DFT results

- Ta-W-Co compound Ta2WCo9 [R3m, rhombohedral], +0.5% biaxial strain in the (10-10) plane: DFT-r2SCAN electronic DOS in a window of about ±0.4 eV centered on the Fermi energy 0.834 states/eV per atom, strain energy per atom 0.907 meV per atom, average in-plane stress (σxx + σyy)/2 (tensile > 0) 2.663 GPa
- TiGe [P213]: DFT-HSE06 (remark: doubtful: it includes the strain energy of another functional's geometry) formation energy per atom -0.47 eV/atom
- RbZnCoH6 [P312]: DFT (LDA) computed direct gap Eg,dir 1.762 eV
- L12 InAg3, -1.2% uniaxial strain along [110]: SCAN electronic DOS in a window of about ±0.2 eV centered on the Fermi energy 0.283 states/eV per atom, average band velocity magnitude at EF 12.81 10⁵ m/s